Crystal & Symmetry & Functional & Second-order elastic constant C11 [GPa] & Second-order elastic constant C12 [GPa] & Second-order elastic constant C13 [GPa] & Second-order elastic constant C33 [GPa] & Second-order elastic constant C44 [GPa] & Second-order elastic constant C66 [GPa] \\
\hline
TiNiZn5 & P4/mmm & DFT-r2SCAN & 204 & 29.7 & 94.9 & 155 & 80.9 & 36.0 \\